α-cristobalite SiO2(101) with 4.9 single silanols per nm², band of the O-H stretch of weakly hydrogen-bonded OH bonded to Si (the lower in wavenumber of 2 such; 2 modes per cell) at the reacting site before the step O-H* + SiMe3Cl → O-SiMe2Cl* + CH4, 1.6 nm² cell / r2SCAN+rVV10 (remark: such values missed their lab check in r2SCAN+rVV10) / harmonic wavenumber (intensity-weighted mean): 3696 cm-1 / harmonic wavenumber with D in place of H: 2692 cm-1